Computed values

Q: What does transition-state theory on r2SCAN+rVV10 give for one H2 molecule in a-Y2Si2O7 (remark: not checked against measurements; a learned potential made the glass; uncertain by an order of magnitude or more; a real film may be far more permeable; in some cells a lower path may be missing)?
A: The log10 of the permeation coefficient in mol/(m·s·Pa) (low-pressure limit, 25 °C, median of 5 cells) is -39.5, the log10 of the permeation coefficient in mol/(m·s·Pa) (low-pressure limit, 200 °C, median of 5 cells) is -29.9, the log10 of the permeation coefficient in mol/(m·s·Pa) (low-pressure limit, 400 °C, median of 5 cells) is -25.0 and the log10 of the permeation coefficient in mol/(m·s·Pa) (low-pressure limit, 900 °C, median of 5 cells) is -19.9.

Task: estimate the r2SCAN meta-GGA result for a Si_{i} center in diamond cubic Si [Fd-3m] (overall spin moment 1 μB when the defect charge is +1, 0 μB when it is 0, metastable arrangement when it is 0) (remark: one charge is never the lowest (negative U); this method missed its lab check).
Answer: (+/0) defect level above the top of the valence band 0.46 eV and (+/0) defect level below the bottom of the conduction band 0.32 eV

Task: estimate the PBE0-D3(BJ)/SMD//B3LYP-D4 result for HF2⁻-induced splitting of TaO(OH)2-OTaO(OH)2 (Ta2O5 model cluster) at its Ta–O bond under aqueous conditions (extra explicit H2O: 3, etchant: 1 mol/L, path: alternative to lowest found, mechanism: metal binds incoming group first) (remark: this method missed its lab check; the metal has fewer neighbors than in many solids, so may react far more easily than its film; the metal may hold too few waters; ωB97M-V's barriers on metals are below measured ones; forms with a further bridge, which can be much lower, were left out).
Answer: largest free energy barrier at 25 °C measured from the reactants or any preceding minimum 60.0 kJ/mol

Task: estimate the r2SCAN+rVV10 result for a 4-atom Co cluster on TiN(111), with a full layer of NH in the places of the next N (lowest form found, unreacted with the surface) (remark: this method missed its lab check; rests on an intact structure that is metastable against reacting with the surface; an idealized termination).
Answer: average energy per atom needed to remove all atoms of the cluster from the surface to vacuum as free atoms 3.23 eV

Task: estimate the PBE0-D3(BJ)//ωB97X-D3(BJ) result for the gas-phase dissociative ionization e⁻ + Hf(iPr)(NMe2)3 → Hf(iPr)(NMe2)2⁺ (rearranged) + NMe2 + 2 e⁻ (remark: not checked against measurements).
Answer: E_th (thermochemical, 0 K) 9.33 eV

Task: estimate the r2SCAN meta-GGA result for an added helium atom in amorphous WSi2 (in one cell, at the most stable site, with nearby atoms Si 2.41, Si 2.53, Si 2.55, Si 2.69, Si 2.70, Si 2.71, W 2.95, W 3.05, W 3.32, W 3.44, W 3.50 Å away, without zero-point energy) (remark: not checked against measurements; a most stable site has a host atom moved to another place, and a lower one may have been missed; a learned potential made the glass).
Answer: E_sol at the most favorable site per atom, from gaseous He 1.27 eV

Q: What does HSE06 hybrid DFT give for the Mn_{Ga}–V_{Ga} center in alpha-GaN (charge +2, spin 5/2, about Cs symmetry, nucleus: N with 3 Ga at 1.93 Å, 3.89 Å from the atom with the most spin, mean of 2 alike) (remark: a state with opposed spins is lower; the ground state is unsure)?
A: The ¹⁴N isotropic hyperfine coupling constant is 6.91 MHz, the ¹⁴N anisotropic hyperfine constant b (A∥ = a + 2b) is 7.87 MHz, the ¹⁴N NQCC is 4.55 MHz, the η_EFG is 0.05, the ∫(ρ↑ − ρ↓) dV over the atom's Voronoi cell is 0.885 electrons and the net s-electron spin within the atom's projector augmented-wave sphere is 0.023 electrons.

Q: What does PBEsol ΔSCF on r2SCAN geometries give for the S_{C}–N_{i} center in 4H-SiC (4H polytype, charge -1, on the C site with 4 Si at 1.88 to 1.90 Å, atom: N with 4 Si at 1.76 to 1.82 Å, part of the defect) (remark: such values missed their lab check)?
A: The ΔE_B(N 1s) relative to N_C (q = +1) is -4.64 eV.

Q: What does r2SCAN meta-GGA give for an O atom (bonded to 2 Ga and 1 Zn; 3.18 Å from the defect) at an O vacancy holding one H (charge +1; as H on metal; the missing O was bonded to 1 Ga and 2 Zn; nearest metals Zn at 2.0 Å, Ga at 2.1 Å, Zn at 2.3 Å, Ga at 2.9 Å and Ga at 3.2 Å) in amorphous Ga-Zn oxide (Ga:Zn = 1:1) (remark: not checked against measurements; a learned potential made the glass; without the cell's charged background, about 0.2 eV higher per unit of positive charge; with the core hole its sign may differ)?
A: The initial-state ΔBE(O 1s) vs. the O mean in the defect-free film is 0.20 eV and the O 1s binding energy shift in the initial-state approximation, relative to the same atom without the defect is 0.06 eV.

Task: estimate the DFT (PBEsol) result for substitutional Cu on the B site in cubic BP (net charge -2 e) (remark: from a small supercell, whose images affect the defect strongly).
Answer: Cu-P bond length (4 nearest P atoms) 2.10 angstrom and Cu–P bond-stretching force constant (4 nearest P neighbours) 11.1 eV/Å²

Q: What does TASK on r2SCAN+rVV10 geometries give for 2H-WS2:Cl (P63/mmc, 6.25% S-site substitution, [Cl] = 2.3×10²¹ cm⁻³) (layered bulk, q = 0 dopants in a periodic supercell, cell fixed at the host r2SCAN+rVV10 lattice, dopant site 3m, spin-orbit coupling not included) (remark: not checked against measurements; another form is close in energy, and other methods may prefer it; its carriers are neither clearly free nor bound)?
A: The separation above the conduction band edge of the valley at 0.25 of the way from K to H, undoped host is 0.022 eV.

Q: What does r2SCAN on r2SCAN+rVV10 geometries give for a C atom (bonded to 3 H and O) of intact adsorbed MeOH on aminated monoclinic HfO2(001), with 3.8 bridging NH2 and 3.8 bridging OH per nm² (coverage 0.95 per nm²) (remark: the surface is metastable, as it has a lower form)?
A: The atoms-in-molecules (AIM) charge on C in the ground state is 0.51 e, the final-state Bader charge of C, including the core-hole charge is -0.60 e and the Bader electrons gained by the adsorbate upon core-hole creation (overestimates the charge transfer) is 0.13.

Q: What does RPBE give for NiAl [Pm-3m] ((110)[001] shear with a fixed superimposed hydrostatic pressure of 4 GPa, other stresses relaxed to their hydrostatic values, stress and strain in excess of the hydrostatic preload) (remark: not checked against measurements; in r2SCAN an instability sets in before the peak)?
A: The ideal shear strength τ_max (first peak of true stress vs. strain) is 16.3 GPa and the critical engineering shear strain at the stress peak is 24.5 %.

Q: What does HSE06 (relaxed in HSE06) give for interstitial Cl in amorphous In-Ga-Zn-O with an In:Ga:Zn atomic ratio of 1:3:2 (remark: a learned potential made the glass; not checked against measurements; a lower hop is often missed; one hop doesn't show how mobile it is)?
A: The σ over sites of the minimum single-hop migration barrier, Cl at q = -1 is 0.70 eV.

Task: estimate the r2SCAN meta-GGA result for substitutional Cl–V_Ru pair diffusion along the Σ3 (111)[1-10] symmetric tilt grain boundary in CsCl-type RuAl (remark: not checked against measurements).
Answer: defect segregation energy with respect to bulk RuAl (negative = bound) -3.13 eV

Task: estimate the r2SCAN meta-GGA result for La_i in amorphous Y2Si2O7 (in the +2 charge state, mean over the most stable site of each cell) (remark: this method missed its lab check; a learned potential made the glass; charge or spin leaves the guest in some cells).
Answer: d_min(La–X), X = any neighbouring atom 2.31 angstrom